First-principles data

The reaction O-H* + Ru(EtCp)2 → O-Ru(EtCp)* + EtCpH (Ru(EtCp)2 = bis(ethylcyclopentadienyl)ruthenium) at a full inhibitor layer of butyl(dimethylamino)dimethylsilane (bound by SiMe2(nBu)(NMe2) + H* → SiC6H15* + C2H7N; 0.7 per nm²) on methyl-terminated amorphous SiO2 with residual OH (2.8 Si-CH3 and 1.4 OH per nm²), a model of SiOCH (1.45 nm² cell) was studied in r2SCAN+rVV10 (remark: one patch of a glass that a learned potential made; the slab may have a lower form), where its Bader net atomic charge of the reacting O at the saddle point equals -1.45 e, its Bader net atomic charge of the reacting H at the saddle point equals 0.42 e, its Bader net atomic charge of the reacting Ru at the saddle point equals 0.80 e and its Bader net atomic charge of the reacting C at the saddle point equals -0.19 e.
The reaction Mo(C6H6)* + H2 → MoH(C6H6)* + H* (with that H on an atom that held the fragment) on amorphous Al2O3 surface with 7.2 OH groups per nm² after chemisorption of Mo(C6H6)2 as Mo(C6H6)* with elimination of C6H6 (1.11 nm² cell) was studied in r2SCAN+rVV10 (remark: one patch of a glass that a learned potential made; the precursor's own reaction is doubtful; the saddle may be that of another motion; the slab has a lower form), where its Bader net atomic charge of the reacting O at the saddle point equals -1.53 e and its Bader net atomic charge of the reacting Mo at the saddle point equals 0.73 e.
The reaction O-H* + Hf(MeCp)2Me(OMe) → O-Hf(MeCp)2(OMe)* + CH4 (Hf(MeCp)2Me(OMe) = methoxo(methyl)bis(methylcyclopentadienyl)hafnium) at a full inhibitor layer of butylphosphonic acid (bound by BuPO3H2 + OH* → PC4H10O3* + H2O; 3.3 per nm²) on amorphous HfO2 surface bearing 6.7 OH groups per nm² (1.19 nm² cell) was studied in r2SCAN+rVV10 (remark: a spectator ligand has slipped on or left its metal; an unconfirmed saddle; one patch of a glass that a learned potential made), where its Bader net atomic charge of the reacting O at the saddle point equals -1.30 e, its Bader net atomic charge of the reacting H at the saddle point equals 0.45 e, its Bader net atomic charge of the reacting Hf at the saddle point equals 2.40 e and its Bader net atomic charge of the reacting C at the saddle point equals -0.52 e.
The reaction O-H* + Hf(NMe2)4 → O-Hf(NMe2)3* + HNMe2 (Hf(NMe2)4 = tetrakis(dimethylamido)hafnium) at a full inhibitor layer of aniline (bound by aniline + OH* → C6H6N* + H2O; 2.7 per nm²) on amorphous TiO2 surface bearing 4.1 OH groups per nm² (1.46 nm² cell) was studied in r2SCAN+rVV10 (remark: one patch of a glass that a learned potential made), where its Bader net atomic charge of the reacting O at the saddle point equals -1.20 e, its Bader net atomic charge of the reacting H at the saddle point equals 0.57 e, its Bader net atomic charge of the reacting Hf at the saddle point equals 2.52 e and its Bader net atomic charge of the reacting N at the saddle point equals -1.25 e.
The reaction [C4H9O]* + Ru(tmm)(CO)3 → [C4H9O]Ru(tmm)(CO)2* + CO (Ru(tmm)(CO)3 = tricarbonyl(trimethylenemethane)ruthenium) at a full inhibitor layer of butanal (bound by butanal + H* → C4H9O*; 3.0 per nm²), less one molecule per cell, on hydroxylated monoclinic ZrO2 (-111) surface with a bridging OH density of 4.5 nm⁻² (1.33 nm² cell) was studied in r2SCAN+rVV10 (remark: an unconfirmed saddle), where its Bader net atomic charge of the reacting O at the saddle point equals -1.15 e, its Bader net atomic charge of the reacting Ru at the saddle point equals 0.90 e and its Bader net atomic charge of the reacting C at the saddle point equals 1.15 e.